DFT results

Crystal  Case  Method  Remark  Switching barrier [meV per formula unit]
wurtzite-structure Al₀.₇₅Sc₀.₂₅N with 8.33% of its cation sites occupied by B  (0001) layer, -3% biaxial strain, one quasi-random Al₃₂Sc₁₂B₄N₄₈ structure, lowest polarization-inversion path found with no constraint on the path, 48 formula units  HSE06 on r²SCAN+rVV10 geometries  not checked against measurements  49.3